A freestanding sheet of ScAgP2S6 (space group P-31c, No. 163) (1 monolayer) was studied in PBE+D3(BJ), where its energy of cleavage equals 0.33 J m-2.

Within TPSS, a (100)-oriented surface of Cd2ZnSe3 (space group I-4m2, No. 119) (8.5 Å slab) (remark: doubtful: it includes the strain energy of another functional's geometry) is found to have a surface formation energy of 0.26 J m-2.

A neutral V_Cu center in ScCu2N2I (space group P-6m2, No. 187) (24-atom supercell, elemental reference states) was studied in LAK (remark: doubtful: it includes the strain energy of another functional's geometry), where its formation energy E_f equals 0.91 eV.

A neutral V_Sb center (site 1 of 2) in Ga3AsSb2 (space group P3m1, No. 156) (calculated in a cell of 24 atoms) was studied in rVV10 (remark: doubtful), where its DOS within ~0.4 eV of EF equals 0.175 states/eV per atom.